Computed values

compound & symmetry & theory & result \\
\hline
orthorhombic ordered Ba$_{0.5}$Ca$_{0.5}$PbCl$_{4}$ & Pmmm & r2SCAN meta-GGA & band gap E$_{g}$ neglecting spin-orbit coupling (r2SCAN) 3.72 eV \\
hexagonal LaPdAuSn & P-6m2 & r2SCAN meta-GGA & number of 5d electrons per gold atom in filled states 9.6; mean energy of the filled gold 5d states measured from the Fermi level -4.86 eV; number of 5s electrons per tin atom in filled states 1.4; mean energy of the filled tin 5s states measured from the Fermi level -7.69 eV; number of 5p electrons per tin atom in filled states 2.8; mean energy of the filled tin 5p states measured from the Fermi level -2.73 eV \\
tetragonal SrHg$_{2}$CdF$_{8}$ & I-4m2 & r2SCAN shifted to the HSE06 gap & optical absorption edge at 1 μm⁻¹ (direct transitions only) 4.90 eV; calculated E$_{onset}$ − E$_{g}$ 0.88 eV; optical absorption edge at 10 μm⁻¹ (direct transitions only) 5.49 eV; direct contribution to the absorption coefficient at 589 nm 0.00 per μm; ideal solar cell efficiency for a 0.5 μm thick absorber with direct absorption only 0.0 % \\
Pd2TaIn & P4/mmm & r2SCAN meta-GGA & d$_{NN}$(Pd–Ta) 2.82 Å; d$_{NN}$(Pd–In) 2.87 Å \\
orthorhombic Na$_{4}$Sr$_{3}$As$_{4}$ & Immm & r2SCAN+rVV10 shifted to the HSE06 gap & refractive index in the long-wavelength limit 2.86; ε$_{inf}$ 8.20; optical constant n at 589 nm 3.17; long-wavelength birefringence 0.234; birefringence at 589 nm 0.431; optical absorption edge at 1 μm⁻¹ (direct transitions only) 0.71 eV \\
monoclinic La$_{3}$Cu$_{8}$Ga$_{3}$ & C2/m & r2SCAN meta-GGA & number of 4s electrons per gallium atom in filled states 1.3; mean energy of the filled gallium 4s states measured from the Fermi level -6.52 eV; number of 4p electrons per gallium atom in filled states 2.5; mean energy of the filled gallium 4p states measured from the Fermi level -2.64 eV \\
trigonal PdPtAl$_{3}$ & P3m1 & r2SCAN meta-GGA & bulk modulus B$_{0}$ 154 GPa \\
orthorhombic chromic phosphate & Pnma & r2SCAN+U shifted to the HSE06 gap & refractive index in the long-wavelength limit 1.85; ε$_{inf}$ 3.42; optical constant n at 589 nm 1.88; long-wavelength birefringence 0.051; birefringence at 589 nm 0.058; Abbe number 37 \\
tetragonal K$_{4}$CrO$_{5}$ & I4 & r2SCAN meta-GGA & E$_{f}$ -1.8 eV per atom \\
Cs3EuSb2O6 & P-3m1, #164 & HSE06 hybrid DFT & calculated band gap 2.3 eV \\
orthorhombic Zr$_{2}$Ti & Cmcm & r2SCAN meta-GGA & Bader partial charge averaged over Zr sites 0.00 e; Bader partial charge averaged over Ti sites -0.01 e \\
Mo3Rh3Pd2 & Immm & r2SCAN meta-GGA & N(E$_{F}$) 0.83 per eV per atom \\
monoclinic Ba$_{3}$Pt$_{2}$Sb$_{4}$ & C2/m & r2SCAN+rVV10 & bare intraband plasma frequency ħω_p 2.33 eV; lowest principal unscreened plasma frequency 1.67 eV; lowest plasmon energy 11.49 eV; solar absorptivity of the opaque material 54 %; fraction of daylight transmitted by a 10-nm-thick film 36 %; spectral width of the indefinite-permittivity range 0.00 eV \\
orthorhombic Sr$_{2}$NiNpS$_{5}$ & Cmc2$_{1}$ & r2SCAN meta-GGA & d$_{NN}$(Ni–S) 2.24 Å; d$_{NN}$(Np–S) 2.63 Å; d$_{NN}$(Sr–S) 2.96 Å \\
Mn3AuN & Pm-3m & r2SCAN meta-GGA & N_3d(E$_{F}$) of Mn in states/(eV·Mn atom) 0.31; N_5d(E$_{F}$) of Au in states/(eV·Au atom) 0.062; N_2p(E$_{F}$) of N in states/(eV·N atom) 0.10 \\
tetragonal Ta$_{5}$Rh$_{4}$Ir & P4/mmm & r2SCAN meta-GGA & d$_{NN}$(Ta–Rh) 2.78 Å; d$_{NN}$(Ta–Ir) 2.79 Å \\
monoclinic RbNa$_{2}$Mn$_{3}$(P$_{2}$O$_{7}$)$_{2}$Cl & C2/c & r2SCAN+U & magnitude of C$_{Q}$(Na) 2.33 MHz; Na NQR frequency ν$_{NQR}$ (highest line) 1.18 MHz; EFG V$_{zz}$ (Cl) -6.46 ×10²¹ V/m²; quadrupole asymmetry parameter for chlorine 0.33; magnitude of C$_{Q}$(Cl) 12.8 MHz; Cl NQR frequency ν$_{NQR}$ (highest line) 6.49 MHz \\
monoclinic Co$_{2}$PtNb$_{4}$Se$_{12}$ & C2/m & r2SCAN+rVV10 & E$_{f}$ -0.8 eV per atom \\
WMo2Te2S4 & P3m1 & r2SCAN+rVV10 & E$_{f}$ -0.7 eV per atom \\
trigonal Sc$_{3}$P$_{2}$Se & P-3m1 & r2SCAN meta-GGA & bulk modulus B$_{0}$ 97 GPa \\
rhombohedral Sc$_{4}$IrAu$_{2}$Zn & R-3m & r2SCAN meta-GGA & bulk modulus B$_{0}$ 115 GPa \\
orthorhombic Ba$_{3}$WO$_{5}$Br$_{2}$ & Cmcm & r2SCAN meta-GGA & EFG V$_{zz}$ (W) 36.6 ×10²¹ V/m²; quadrupole asymmetry parameter for tungsten 0.04 \\
monoclinic Ni$_{2}$ScTe$_{3}$ & P2$_{1}$/m & r2SCAN+rVV10 & N(E$_{F}$) 0.66 per eV per atom \\
HfNb6Mo2 & C2/m & r2SCAN meta-GGA & d$_{NN}$(Nb–Mo) 2.71 Å; d$_{NN}$(Hf–Mo) 2.88 Å \\